Computed values

With TASK on r2SCAN geometries, we obtain for InSb (F-43m) at a substitutional Si doping level of 2.3×10²⁰ cm⁻³ (In-site dopant fraction x = 1.56%) (non-SOC calculation, ordered array of charge-neutral dopants, undoped r2SCAN+rVV10 cell parameters) (remark: not checked against measurements) an rms electron–defect scattering matrix element of the dopant multiplied by supercell volume Ω, for q = 0.83 Å⁻¹ at 0.75 eV from the conduction band edge of 320 eV Å³.
With HSE06 on r2SCAN geometries, we obtain for F_O-doped cubic SrTiO3 (Pm-3m) at 4.17% O-site occupancy (2.1×10^21 cm^-3) (neutral dopants in a periodic supercell, undoped r2SCAN lattice parameters, without SOC) (remark: not checked against measurements; forms that distort the whole host were lower) an rms electron–defect scattering matrix element of the dopant multiplied by supercell volume Ω, for q = 0.80 Å⁻¹ at 0.09 eV from the conduction band edge of 19 eV Å³.
With LAK on r2SCAN geometries, we obtain for CdTe (F-43m) with Al on 1.56% of the Cd sites (2.3×10²⁰ cm⁻³) (periodic array of neutral dopants, at the undoped r2SCAN+rVV10 lattice, no spin-orbit coupling) (remark: not checked against measurements) an rms electron–defect scattering matrix element of the dopant multiplied by supercell volume Ω, for q = 0.42 Å⁻¹ at 0.82 eV from the conduction band edge of 180 eV Å³.
With LAK on r2SCAN geometries, we obtain for rutile GeO2 (P42/mnm) with F/(F+O) = 1.04% (7.5×10²⁰ cm⁻³) (neutral dopants in a periodic supercell, undoped r2SCAN lattice parameters, without SOC) (remark: not checked against measurements) an rms electron–defect scattering matrix element of the dopant multiplied by supercell volume Ω, for q = 0.62 Å⁻¹ at 1.07 eV from the conduction band edge of 71 eV Å³.
With TASK on r2SCAN+rVV10 geometries, we obtain for 2H-MoS2 (P63/mmc) substitutionally doped with rhenium to 7.7×10²⁰ cm⁻³ (4.17% of the molybdenum sites) (layered bulk, periodic dopants (q = 0), undoped r2SCAN+rVV10 cell, w/o SOC) (remark: not checked against measurements) an rms electron–defect scattering matrix element of the dopant multiplied by supercell volume Ω, for q = 1.32 Å⁻¹ at 0.00 eV from the conduction band edge of 85 eV Å³.
With r2SCAN, we obtain for heavily rhenium-doped β-Ga2O3 (C2/m) with dopants occupying 4.17% of the gallium sites (1.6×10²¹ atoms/cm³) (neutral dopant in a periodic supercell, site coordinated by 6 O, undoped r2SCAN lattice parameters, Cs site symmetry, without SOC) (remark: not checked against measurements; dopant states pin the Fermi level, so the carrier count is an estimate) an rms electron–defect scattering matrix element of the dopant multiplied by supercell volume Ω, for q = 0.67 Å⁻¹ at 1.21 eV from the conduction band edge of 42 eV Å³.
With r2SCAN, we obtain for α-Ga2O3 (R-3c) with In on 3.12% of the Ga sites (1.3×10²¹ cm⁻³) (periodic array of neutral dopants, at the undoped r2SCAN lattice, no spin-orbit coupling) (remark: not checked against measurements) an rms electron–defect scattering matrix element of the dopant multiplied by supercell volume Ω, for q = 0.70 Å⁻¹ at 1.31 eV from the conduction band edge of 11 eV Å³.
With r2SCAN, we obtain for molybdenum-doped Zn2SnO4 (P4122) with Mo substituting on 3.12% of Zn sites (7.7×10²⁰ cm⁻³) (neutral dopants periodically arranged on sites with 6-fold oxygen coordination, undoped lattice constants from r2SCAN, SOC omitted) (remark: not checked against measurements) an rms electron–defect scattering matrix element of the dopant multiplied by supercell volume Ω, for q = 0.63 Å⁻¹ at 1.11 eV from the conduction band edge of 16 eV Å³.
Calculations on H-doped cubic SrTiO3 (Pm-3m) with 1.23% of the O sites substituted (6.2×10²⁰ cm⁻³) (neutral dopants in a periodic supercell, undoped r2SCAN lattice parameters, without SOC) with TASK on r2SCAN geometries (remark: not checked against measurements) yield an rms electron–defect scattering matrix element of the dopant multiplied by supercell volume Ω, for q = 0.54 Å⁻¹ at 0.04 eV from the conduction band edge of 7 eV Å³.